[r²SCAN+rVV10] AgS₄ (C2/m, #12): unscreened Drude plasma frequency ħω_p = 2.43 eV, lowest principal unscreened plasma frequency = 0.57 eV, ħω of the lowest plasmon = 19.90 eV, interband absorption edge = 1.35 eV, solar absorptivity of the opaque material = 69 %, visible light transmission (VLT) through a 10 nm film = 63 %
[DFT (r2SCAN)] Ag₅Ge₂Sr (Immm, #71): unscreened Drude plasma frequency ħω_p = 4.74 eV, lowest principal unscreened plasma frequency = 4.40 eV, ħω of the lowest plasmon = 10.07 eV, plasmonic figure of merit −ε′/ε″ at 633 nm = 0.35, solar absorptivity of the opaque material = 41 %, visible light transmission (VLT) through a 10 nm film = 37 %